Computed values

| Compound | System | Functional | Remark | Theoretical average position of the spin-minority impurity-derived gap band with respect to the valence band top [eV] | Theoretical low-energy edge of the spin-minority impurity band (IB) in the forbidden gap, measured from the VB top [eV] | Theoretical upper limit of the minority-spin band of impurity gap states above the valence-band maximum (VBM) [eV] | Electron filling of the in-gap impurity band (minority spin) [%] | O contribution to the minority-spin impurity band in the band gap [%] | Percentage of the dopant-induced minority-spin band in the gap residing on the atoms next to oxygen [%] |
|---|---|---|---|---|---|---|---|---|---|
| F-43m AlAs with [O_As] = 1.4×10²¹ cm⁻³ (6.25% of As sites) | ordered neutral dopants, r2SCAN lattice parameters of the pristine host, site symmetry 3m, spin-orbit coupling neglected | DFT (r2SCAN) | not checked against measurements | 1.83 | 1.20 | 1.98 | 0.0 | 12 | 32 |